We ran r2SCAN meta-GGA on Fe2Nd2O3Se2 (space group #139) and found that its Vzz(Fe) is 8.09 ×10²¹ V/m², its Fe quadrupolar asymmetry parameter ηQ is 0.36, its Vzz(Se) is -3.39 ×10²¹ V/m² and its Se quadrupolar asymmetry parameter ηQ is 0.00. We ran r2SCAN meta-GGA on GaZn3Pt4Ca2 (space group #115) and found that its Vzz(Ca) is 0.73 ×10²¹ V/m², its Ca quadrupolar asymmetry parameter ηQ is 0.27, its Ca quadrupolar coupling magnitude is 0.720 MHz, its position of the highest-frequency peak in the calcium NQR spectrum is 0.153 MHz, its Vzz(Ga) is -0.08 ×10²¹ V/m² and its Ga quadrupolar asymmetry parameter ηQ is 0.00. When CuPd15Mg4 (space group #123) is calculated with r2SCAN meta-GGA, the Vzz(Cu) is -0.27 ×10²¹ V/m², the Cu quadrupolar asymmetry parameter ηQ is 0.00, the Cu quadrupolar coupling magnitude is 1.43 MHz and the position of the highest-frequency peak in the copper NQR spectrum is 0.713 MHz. We ran r2SCAN+rVV10 on Rb3DySc2Te6 (space group C2/m) and found that its Vzz(Sc) is -0.13 ×10²¹ V/m², its Sc quadrupolar asymmetry parameter ηQ is 0.53, its Sc quadrupolar coupling magnitude is 0.691 MHz and its position of the highest-frequency peak in the scandium NQR spectrum is 0.144 MHz. When RbCs11O3 (space group #31) is calculated with r2SCAN+rVV10, the Vzz(Rb) is 1.01 ×10²¹ V/m², the Rb quadrupolar asymmetry parameter ηQ is 0.40, the Rb quadrupolar coupling magnitude is 3.27 MHz and the position of the highest-frequency peak in the rubidium NQR spectrum is 1.68 MHz. We ran r2SCAN+rVV10 on Tl2CsBr2Cl (space group #139) and found that its Vzz(Cs) is 3.91 ×10²¹ V/m², its Cs quadrupolar asymmetry parameter ηQ is 0.00, its Cs quadrupolar coupling magnitude is 0.325 MHz, its position of the highest-frequency peak in the cesium NQR spectrum is 0.070 MHz, its Vzz(Tl) is -2.18 ×10²¹ V/m² and its Tl quadrupolar asymmetry parameter ηQ is 0.00. When BiPtBaSb (space group #63) is calculated with r2SCAN+rVV10, the Vzz(Ba) is -0.85 ×10²¹ V/m², the Ba quadrupolar asymmetry parameter ηQ is 0.73, the Ba quadrupolar coupling magnitude is 4.85 MHz, the position of the highest-frequency peak in the barium NQR spectrum is 2.63 MHz, the Vzz(Bi) is -68.6 ×10²¹ V/m² and the Bi quadrupolar asymmetry parameter ηQ is 0.67. When CsK2(O2)3 (space group P6/mmm) is calculated with r2SCAN meta-GGA, the Vzz(Cs) is 20.6 ×10²¹ V/m², the Cs quadrupolar asymmetry parameter ηQ is 0.00, the Cs quadrupolar coupling magnitude is 1.71 MHz, the position of the highest-frequency peak in the cesium NQR spectrum is 0.365 MHz, the Vzz(K) is 0.194 ×10²¹ V/m² and the K quadrupolar asymmetry parameter ηQ is 0.29. We ran r2SCAN meta-GGA on Ni3La4Si (space group #25) and found that its Vzz(Si) is 0.62 ×10²¹ V/m² and its Si quadrupolar asymmetry parameter ηQ is 0.35. We ran r2SCAN meta-GGA on Cu3Rh2Ba (space group #63) and found that its Vzz(Ba) is -12.7 ×10²¹ V/m², its Ba quadrupolar asymmetry parameter ηQ is 0.02, its Ba quadrupolar coupling magnitude is 72.7 MHz, its position of the highest-frequency peak in the barium NQR spectrum is 36.4 MHz, its Vzz(Rh) is 4.74 ×10²¹ V/m² and its Rh quadrupolar asymmetry parameter ηQ is 0.48. We ran r2SCAN+rVV10 on Pt2La6Se3S (space group #12) and found that its Vzz(S) is 1.09 ×10²¹ V/m², its S quadrupolar asymmetry parameter ηQ is 0.05, its S quadrupolar coupling magnitude is 1.83 MHz and its position of the highest-frequency peak in the sulfur NQR spectrum is 0.917 MHz. When CaRh3GeSi (space group P-6m2) is calculated with r2SCAN meta-GGA, the Vzz(Ge) is -7.99 ×10²¹ V/m², the Ge quadrupolar asymmetry parameter ηQ is 0.00, the Ge quadrupolar coupling magnitude is 37.9 MHz, the position of the highest-frequency peak in the germanium NQR spectrum is 6.31 MHz, the Vzz(Si) is -3.83 ×10²¹ V/m² and the Si quadrupolar asymmetry parameter ηQ is 0.00.